{"compound": "Zn2CoV2O8", "space_group": "Cmce", "method": "r2SCAN+U", "remark": "the magnetic order is undecided", "magnetization M [μB/atom]": 0.2}
{"compound": "trigonal K2GeF6", "method": "DFT-r2SCAN", "heat of formation [eV atom⁻¹]": -3.0, "observed": "formation enthalpy -2603 kJ/mol (298 K)"}
{"compound": "InCu2Se3", "space_group": "Cc", "method": "DFT-r2SCAN", "average volume per atom [Å3/atom]": 23}
{"compound": "chalcopyrite SnMgAs2", "method": "DFT-r2SCAN", "ρ_calc [g/cm^3]": 4.40, "E_compound − E_competing phases [meV atom⁻¹]": -40, "atomization energy per atom [eV atom⁻¹]": 3.09}